First-principles data

According to DFT-PBEsol, the (0001) surface of hexagonal Rb4Mo14N21 [P-6] has a surface energy of 0.5 J/m².
According to DFT-HSE06, orthorhombic BaSiS3 [Pnma] has a computed direct gap Eg^dir of 3.39 eV and a computed band gap with SOC of 3.29 eV.
At the r²SCAN+rVV10 level, the (010) surface of orthorhombic CaIn2Se4 [Fddd] shows a surface energy of 0.5 J/m².
At the r²SCAN+rVV10 level, triclinic Bi6As10O23 [P1] shows a K0 of 30 GPa.